Simulation summary

Compound; Space group; System; Method; Remark; Magnetic moment per atom [μB/atom]
Au1 Co8; I4/mmm; (001) surface, 7.1 Å thick film; PBEsol; -; 1.54
Sc3Ir2Co; Cmmm; (010) surface, 13.4 Å film; r2SCAN; -; 0.12
NpO2F2 (neptunyl fluoride); R-3m; 2D sheet, 1 ML; rVV10; -; 0.20
Co4 Ga3 Zn1; R-3m; (10-10) surface, 4.6 Å thick film; PBEsol; -; 0.30
Fe2 Pd6 V1; Fmmm; (010) surface, 11.2 Å thick film; MS0; doubtful; 0.67
Li2NiO2; P-3m1; (0001) surface, 14.8 Å film; LDA+U+SOC; -; 0.40
Fe5Si; P-3m1; (10-10) surface, 13.6 Å film; r2SCAN; -; 2.02
C1 Cr2 Si2 Y2; C2/m; (100) surface, 12.8 Å thick film; PBEsol; -; 0.30
Mn2 O8 Ti3; C2/m; -; PBEsol; not the ground state; 0.77
Co3 Ni1 O8; R-3m; -; LDA; -; 0.18
Al3 Ni1 Ti2; -; (10-10)-oriented film, ~9 Å thick, indexed on the ordered crystal's axes, outermost Al replaced by Pt; PBEsol; doubtful; 0.07
Al1 Ni5; P-62m; (10-10) surface, 3.7 Å thick film; HISS; -; 0.69
Ir2 Si2 U1; P4/nmm; (100) surface, 4.1 Å thick film; PBEsol+SOC; not the ground state; 0.27
Hf1 Se6 V1 Zr1; R3; -; MS-B86bl; -; 0.13
Ag1 Ir1 Ni6; P4/mmm; -; PBEsol; doubtful; 0.39
VMn2Zn; P4/mmm; (110) surface, 6.2 Å film; PBEsol; doubtful; 0.97
Ni3Cu2; R-3m; (10-11) surface, 6.4 Å film; r2SCAN; -; 0.47
Ru2CoNi2Al3; R3m; (11-20) surface, 4.1 Å film; BLYP; -; 0.35
O8 Ta1 Ti2 V1; Imm2; -; LDA; -; 0.16
Al1 Ga1 In2 Ni12; I4/mmm; -; BEEF-vdW; -; 0.17
Fe4 Ni3; R3m; -; LDA; -; 1.71
Np1 O1 Se1; P4/nmm; (100) surface, 9.5 Å thick film; PBEsol+U; -; 1.00
Au5 Co1; P4/mmm; -; HSE06; -; 0.39
As1 Cr1 Te1; P213; (001) surface, 12.5 Å thick film; r2SCAN; -; 1.00
TaVGe; P-62m; -; mBEEF; -; 0.42
TaFeGe; P-62m; (10-10) surface, 10.7 Å film; PBEsol; -; 0.27
Rb2MoWCl12; R-3m; -; LDA; -; 0.12
Cr1 Ge1 Mn1 V1; F-43m; (110) surface, 6.1 Å thick film; r2SCAN; doubtful; 0.98
Ba2SrFe3O9; P-3m1; -; LDA; -; 0.70
Pt3 S2 Se6 V1; Pm; -; r²SCAN+D3(BJ); -; 0.12
Fe2 Ru2 V3; R-3m; (0001) surface, 11.8 Å thick film; PBEsol; doubtful; 0.31
Co4 Ge1 Mn4 Si3; Pm; -; PBEsol; -; 1.11